Computed values

Sr2ZrO4 in Pbam, (010) surface, 10.2 Å film | r2SCAN+rVV10 | surface energy γ 1.4 J m-2
tetragonal CeTiGe(100) in P4/nmm, tetragonal, film thickness 4.0 Å | CHGNet 0.3.0 (machine-learned potential) | surface energy γ 1.1 J m-2
tetragonal Mo₃Ge₂Si₄(101) in I4/mmm, tetragonal, film thickness 9.6 Å | SevenNet-0 (machine-learned potential) | surface energy γ 1.2 J m-2
monoclinic Au₃Ag₂Zn₂(001) in C2/m, monoclinic, film thickness 6.3 Å | MACE-MPA-0 (machine-learned potential) | surface energy γ 0.9 J m-2
orthorhombic BaPd₅Ga₂(100) in Immm, orthorhombic, film thickness 9.9 Å | HSEsol (remark: doubtful: it includes the strain energy of another functional's geometry) | surface energy γ 1.1 J m-2
HfZr2TiN2 in Amm2, (010) surface, 3.8 Å film | r2SCAN (remark: doubtful: it includes the strain energy of another functional's geometry) | surface energy γ 2.3 J m-2
tetragonal AgIn₄(110) in I4/mmm, tetragonal, film thickness 7.0 Å | MACE-MPA-0 (machine-learned potential) | surface energy γ 0.4 J m-2
monoclinic Ca₂Pd₂Bi(010) in C2/c, monoclinic, film thickness 11.3 Å | PBEsol | surface energy γ 0.8 J m-2
tetragonal KMoPO₅Cl(100) in P4/nmm, tetragonal, film thickness 6.4 Å | LDA (remark: doubtful: it includes the strain energy of another functional's geometry) | surface energy γ 0.3 J m-2
Pd8SnSb2 in C2/m, (110) surface, 7.8 Å film | BEEF-vdW (remark: doubtful: it includes the strain energy of another functional's geometry) | surface energy γ 1.1 J m-2
monoclinic Au₃Ag₄Sn₂(001) in C2/m, monoclinic, film thickness 16.7 Å | r2SCAN | surface energy γ 0.9 J m-2
orthorhombic V₃SiC(110) in Cmcm, orthorhombic, film thickness 8.6 Å | HISS (remark: doubtful: it includes the strain energy of another functional's geometry) | surface energy γ 3.2 J m-2